Calculated properties

alpha-quartz silica, Zr-for-Si substitution adjacent to F at an interstitial site (Zr_Si–F_i), charge -1, atom: O with 1 Si at 1.58 Å and 1 Zr at 1.99 Å, 2.0 Å from the defect by HSE06 ΔSCF on r2SCAN geometries (remark: such values missed their lab check) → O 1s binding energy shift with respect to the pristine bulk -2.61 eV
all-amorphous La2O3-on-HfO2 stack, O atom (bonded to 4 Hf at 2.14 to 2.33 Å; 3.1 Å into the amorphous HfO2 from the interface) in a stack by PBEsol ΔSCF on HSE06 geometries (remark: atoms' shifts narrowly missed their lab check; one small model of the interface; includes this model's interface dipole) → O 1s BE shift (reference: mean peak position inside the amorphous La2O3 film) 1.18 eV, O 1s binding energy shift without final-state screening, measured from the average line inside the amorphous La2O3 0.93 eV, total minus initial-state O 1s core-level shift (both relative to the mean line inside the amorphous La2O3) 0.25 eV
alpha-Al2O3 (space group R-3c), La on Al's site next to a vacancy of O, charge 0, atom: O with 4 Al at 1.88 to 2.10 Å and 1 La at 2.78 Å, 2.6 Å from the defect by HSE06 ΔSCF on r2SCAN geometries (remark: such values missed their lab check) → O 1s binding energy shift with respect to the pristine bulk -0.01 eV
SiO2 on Si(001) (model 3), O atom (bonded to 2 Si at 1.64 to 1.65 Å with an angle of 141°; 0.4 Å into the Si from the interface) in a stack by r2SCAN ΔSCF on HSE06 geometries (remark: atoms' shifts narrowly missed their lab check; one small model of the interface; includes this model's interface dipole) → O 1s BE shift (reference: mean peak position inside the amorphous SiO2 film) -1.37 eV
fluorinated monoclinic HfO2(-111) surface (18.3 F/nm²), O atom (bonded to H and C, and to Hf of the surface; donating an H bond to F) of intact adsorbed iPrOH, coverage 0.76 per nm² by PBEsol ΔSCF on r2SCAN+rVV10 geometries (remark: not checked against measurements; the surface is metastable, as it has a lower form; a bond of the surface opens) → core-level O 1s binding-energy shift (relative to O bonded to H and C in gaseous iPrOH) 0.94 eV
a-InGaZnO (In:Ga:Zn = 4:2:3), O atom (neighbours In at 2.08 Å (which has 4 O), In at 2.09 Å (5 O), In at 2.21 Å (6 O); 2.28 Å from the defect) at an O vacancy (charge +2; the missing O was bonded to 4 In; nearest metals In at 2.3 Å, In at 2.3 Å, In at 2.6 Å, In at 2.6 Å and In at 3.3 Å) by r2SCAN ΔSCF (remark: not checked against measurements; a learned potential made the glass; without the cell's charged background, about 0.2 eV higher per unit of positive charge) → O 1s XPS binding energy shift vs. the mean over O atoms in the defect-free film 0.04 eV
pristine am-InGaZnO4 surface, O atom (bonded to C and Si; O-C 1.41 Å, O-Si 1.69 Å) of intact adsorbed Si(OEt)4, coverage 0.86 per nm² by HSE06 ΔSCF on r2SCAN+rVV10 geometries (remark: not checked against measurements; one small patch, and a learned potential made the glass; at best metastable, as a reacted form is lower) → ΔEB(O 1s) relative to O bound to C and Si in gaseous Si(OC₂H₅)₄ -0.44 eV
model 2 of the amorphous HfO2/amorphous SiO2 heterostructure, O atom (bonded to 2 Si at 1.60 to 1.61 Å with an angle of 137°; 6.2 Å into the amorphous SiO2 from the interface) in a stack by PBEsol ΔSCF on HSE06 geometries (remark: atoms' shifts narrowly missed their lab check; one small model of the interface; includes this model's interface dipole) → O 1s BE shift (reference: mean peak position inside the amorphous HfO2 film) 1.83 eV, O 1s binding energy shift without final-state screening, measured from the average line inside the amorphous HfO2 0.07 eV, total minus initial-state O 1s core-level shift (both relative to the mean line inside the amorphous HfO2) 1.76 eV
a-InGaZnO (In:Ga:Zn = 5:1:3), O atom (neighbours In at 2.13 Å (which has 5 O), In at 2.14 Å (5 O), In at 2.21 Å (6 O), In at 2.24 Å (6 O); 3.0 Å from the defect) at interstitial H (charge -1; as H on metal; nearest metals In at 2.0 Å, In at 2.0 Å, Zn at 2.4 Å, Zn at 2.8 Å and In at 3.6 Å) by HSE06 ΔSCF on r2SCAN geometries (remark: not checked against measurements; a learned potential made the glass; usually not the lowest form at this charge; without the cell's charged background, about 0.2 eV higher per unit of positive charge) → O 1s XPS binding energy shift vs. the mean over O atoms in the defect-free film 0.01 eV
amorphous indium-zinc oxide (2:1 In:Zn), O atom (neighbours Zn at 2.01 Å (which has 4 O), In at 2.11 Å (5 O), In at 2.20 Å (5 O), In at 2.32 Å (4 O); 3.29 Å from the defect) at an O vacancy (charge 0; the missing O was bonded to 3 In; nearest metals In at 1.4 Å, In at 2.1 Å, In at 2.4 Å, In at 3.3 Å and In at 3.3 Å) by LAK ΔSCF on r2SCAN geometries (remark: not checked against measurements; a learned potential made the glass) → O 1s XPS binding energy shift vs. the mean over O atoms in the defect-free film 0.42 eV
all-amorphous HfO2-on-In3GaZn2O8 stack, O atom (bonded to 3 Hf at 2.04 to 2.16 Å; 6.0 Å into the amorphous HfO2 from the interface) in a stack by PBEsol ΔSCF on HSE06 geometries (remark: atoms' shifts narrowly missed their lab check; one small model of the interface; includes this model's interface dipole) → O 1s BE shift (reference: mean peak position inside the amorphous In3GaZn2O8 film) -0.47 eV, O 1s binding energy shift without final-state screening, measured from the average line inside the amorphous In3GaZn2O8 -0.66 eV, total minus initial-state O 1s core-level shift (both relative to the mean line inside the amorphous In3GaZn2O8) 0.19 eV
OH/H-terminated Si0.5Ge0.5(100) (OH on Si and H on Ge of each dimer, alternating sides along the row), O atom (in C5H8O2; bonded to H and C; donating an H bond to O) of reacted acetylacetone (enol) (inserted into a surface Ge-Si bond), coverage 0.82 per nm² by PBEsol ΔSCF on r2SCAN+rVV10 geometries (remark: not checked against measurements; one random arrangement of the alloy; other products may be lower) → core-level O 1s binding-energy shift (relative to O bonded to H and C in gaseous Hacac) -1.38 eV